{"compound": "RbCrSe2", "space_group": "#160", "method": "HSE06", "cell volume per atom [Å³ per atom]": 26.8}